With HSE06, we obtain for CuCrTe2 (space group Cm, no. 8) (remark: not the ground state) a largest spin moment on one atom of 3.357 μB.
Calculations on TaCoSi (space group F-43m, no. 216) with PET-OMat-S (machine-learned potential) yield a bulk modulus of 192 GPa.
With PET-MAD-S 1.6 (machine-learned potential), we obtain for Ga4SnSb2Te (space group Fmm2) (Fmm2 order) an energy of formation of -0.19 eV/atom.
With r2SCAN, we obtain for Mn4SnSe8 (space group R-3m, no. 166) (FM) a volume of 24.1 Å³/atom.